Calculated properties

We ran r2SCAN meta-GGA on ZnCdSSe (Cm, #8) (+1% biaxial strain in the (001) plane, other dimensions held) and found that its energy relative to the unstrained structure is 2.021 meV atom⁻¹ and its mean in-plane stress σ∥ (positive = tensile) is 1.316 GPa.